Computed values

Sn2Ir (#225), under 2 GPa; DFT-PBEsol; lowest ω_opt(Γ) (< 0 if imaginary): 151.6 cm-1
MnCd2MgS4 (#6); DFT-PBEsol; minimum first-shell distance around Cd: 2.506 Å; distance from Cd to its farthest first-shell neighbor: 2.525 Å